gallium zinc oxide (amorphous, 1 Ga per 2 Zn), O atom (bonded to 1 Ga and 3 Zn; 3.91 Å from the defect) at interstitial H (charge -1; as a hydroxyl; nearest metals Zn at 2.4 Å, Zn at 2.5 Å, Ga at 2.6 Å, Zn at 2.7 Å and Ga at 3.2 Å) | r2SCAN (remark: not checked against measurements; a learned potential made the glass; the structure isn't a minimum in HSE06; metals trap two of the electrons, and in HSE06 such forms are almost never as stable as charge +1; includes a lasting rearrangement of the glass; without the cell's charged background, about 0.2 eV higher per unit of positive charge; with the core hole its sign may differ) | initial-state O 1s core-level shift (CLS) from the mean O binding energy in the defect-free film 0.80 eV | O 1s binding energy shift in the initial-state approximation, relative to the same atom without the defect 0.58 eV
clean Si-Co-Si trilayer-terminated CoSi₂(111), surface Co atom (bonded to 7 Si, and to Al of the adsorbate; 0.6 Å below the adsorbate-free surface's top heavy atom) beside intact adsorbed AlMeCl2, adsorbed at a surface density of 0.91 × 10¹⁴ per cm² | RPBE ΔSCF on r2SCAN+rVV10 geometries (remark: its lab check passed, but had no case like this; at best metastable, as a reacted form is lower) | ΔBE(Co 2p3/2) vs. the substrate peak 0.13 eV
cubic BN (F-43m) with S at 1.56% of the N positions and a dopant density of 1.3 × 10²¹ /cm³, neutral dopants on a regular lattice, r2SCAN cell of the dopant-free crystal, SOC off | TASK on r2SCAN geometries (remark: not checked against measurements) | electron–dopant scattering potential (rms matrix element × cell volume) for states 1.74 Å⁻¹ apart and 0.00 eV from the band edge 10 eV Å³
gaseous Sb(NH2), name: amidoantimony | G0W0@ωB97X-D3(BJ)//ωB97X-D3(BJ) (remark: not checked against measurements; a ground state's spin is unsure) | ionisation energy of occupied level 7, counted from the highest, degenerate levels grouped 16.3 eV | ionisation energy of occupied level 8, counted from the highest, degenerate levels grouped 16.5 eV | ionisation energy of occupied level 9, counted from the highest, degenerate levels grouped 17.4 eV | ionisation energy of occupied level 10, counted from the highest, degenerate levels grouped 26.4 eV
Si₂CN₄ (Aea2), substitutional molybdenum impurity at the carbon site (MoC) | r2SCAN with HSE06 band edges (remark: less sure for a partly filled d or f shell; an unsure finite-size correction; the carriers may be the host's own; a charge may not be stable; the host's gap may be too narrow) | (-2/-3) defect level above the top of the valence band 5.01 eV | (-2/-3) defect level below the bottom of the conduction band 0.77 eV
near-interface oxygen interstitial in HfO₂/SiO₂/strained Si₀.₅Ge₀.₅(001) (lattice-matched in plane to Si), 6.7 Å into the Si0.5Ge0.5 from interface 1, the upper (001) face of Si0.5Ge0.5 against SiO2, bonded to 2 Si at charge 0, Fermi level at the VBM of Si0.5Ge0.5, against O2 molecules | r2SCAN (remark: one site in one model; not converged with the cell's size; not checked against measurements) | formation energy of the defect with charge q = 0 -3.07 eV
rutile TiO₂, substitutional nickel impurity at the titanium site (NiTi), charge -2, spin 1, about D2h symmetry, nucleus: Ni with 6 O at 2.04 to 2.05 Å, part of the defect and with the most spin | HSE06 (remark: not checked against measurements) | NQCC of ⁶¹Ni 5.18 MHz | EFG asymmetry parameter η 0.53
silanol-terminated SiO₂ (α-cristobalite, (101) face) with 4.9 single ≡Si–OH sites per nm², surface O atom (bonded to H and Si, and to Hf of the adsorbate; level with the adsorbate-free surface's top heavy atom) beside the adsorbed product of the step O-HfCl3* + Me2NNH2 → O-HfCl2(NHNMe2)* + HCl (earlier: HfCl4 binds at O-H and loses Cl as HCl), adsorbed at a surface density of 0.61 × 10¹⁴ per cm² | r2SCAN+rVV10 (remark: the product may have lower forms) | oxygen–hydrogen bond length 0.97 Å | oxygen–silicon bond length 1.66 Å | O(surface)-Hf(adsorbate) bond distance 2.40 Å
the reaction Ru(EtCp)2* + O* → Ru(cyclo[C(CH2CH2)CHCHCHCH])(EtCp)* + OH* on Ru(10-11) | harmonic transition-state theory on r2SCAN+rVV10//rev-vdW-DF2 (remark: the same calculation in rev-vdW-DF2 missed its lab check on barriers; an adsorbate's ring lies on the surface, and has nearly left its metal) | log10 k_b (s⁻¹ per site, unit coverages) at 300 °C -19.2
the gas-phase abstraction Si(CH3)4 + H → Si(CH2)(CH3)3 + H2 | ωB97M-V//ωB97X-D3(BJ) | reaction enthalpy ΔH_r (298 K) -6.3 kJ mol⁻¹ | Gibbs free energy change for the reaction at 100 °C and 1 bar -24.3 kJ mol⁻¹ | Gibbs free energy change for the reaction at 200 °C and 1 bar -29.0 kJ mol⁻¹ | Gibbs free energy change for the reaction at 300 °C and 1 bar -33.7 kJ mol⁻¹ | Gibbs free energy change for the reaction at 400 °C and 1 bar -38.4 kJ mol⁻¹
Zn on Si's site near the interface of pseudomorphic Si0.75Ge0.25 on Si(001), 2.0 Å into the Si0.75Ge0.25 from interface 1, at a site bonded to 4 Si, Fermi level at the VBM of Si0.75Ge0.25, against hcp Zn and Si | HSE06 (remark: one site in one model; a hybrid's energy for a metal is a doubtful reference; not checked against measurements) | formation energy of the defect with charge q = 0 2.32 eV | formation energy of the defect with charge q = -1 2.37 eV | formation energy of the defect with charge q = -2 2.76 eV
β-Si₃N₄(0001) surface with 6.0 NH₂ and 6.0 NH groups per nm², C atom (in C3NiO3; bonded to O and Ni; one of 3 alike) of the adsorbed product of the step Ni(CO)4 → Ni(CO)3* + CO, adsorbed at a surface density of 0.67 × 10¹⁴ per cm² | PBEsol ΔSCF on r2SCAN+rVV10 geometries (remark: its lab check passed, but had no case like this; the product may have lower forms; less sure, as electrons probably drifted into a level that the hole pulls down) | BE(C 1s) relative to E_vac of the surface prior to adsorption (single-line experimental calibration) 291.16 eV